Calculated properties

- IrAl(001)/KNbO3(001)/IrAl(001) capacitor (P4mm film, Ir-terminated electrodes) under short-circuit boundary conditions, 16 cation planes thick, ending in NbO2 below and KO above, CsCl-type IrAl strained to fit the film, abrupt single-domain model, polarized toward the top interface, reached by spontaneous reversal from the opposite polarity, planes counted from the interface that the polarization points away from: r2SCAN+rVV10 (remark: not checked against measurements; the electrode is strained by up to 6.1%) density of states at the Fermi level in cation plane 13 0.044 per eV per cation, density of states at the Fermi level in cation plane 14 0.0028 per eV per cation, density of states at the Fermi level in cation plane 15 0.38 per eV per cation, density of states at the Fermi level in cation plane 16 0.15 per eV per cation
- tetragonal (P4mm) BaTiO3(001) sandwiched between short-circuited Pt(001) electrodes, 17 cation planes thick, ending in TiO2, fcc Pt strained to fit the film, abrupt single-domain model, with Al in place of all the outermost cations at its top interface, polarized toward the top interface, reached by spontaneous reversal from the opposite polarity, planes counted from the interface that the polarization points away from: r2SCAN+rVV10 (remark: not checked against measurements) density of states at the Fermi level in cation plane 13 0.038 per eV per cation, density of states at the Fermi level in cation plane 14 0.00092 per eV per cation, density of states at the Fermi level in cation plane 15 0.088 per eV per cation, density of states at the Fermi level in cation plane 16 0.013 per eV per cation, density of states at the Fermi level in cation plane 17 0.0023 per eV per cation